Crystal; Symmetry; Method; Result
AlPtY₂; P2₁/m; r²SCAN; "mean Bader charge (Y) 1.60 e; mean Bader charge (Pt) -2.83 e; mean Bader charge (Al) -0.37 e"
Ir₄TiY₂P₃; P4̄m2; r²SCAN; "mean Bader charge (Y) 1.79 e; mean Bader charge (Ti) 1.41 e; mean Bader charge (Ir) -0.95 e; mean Bader charge (P) -0.39 e"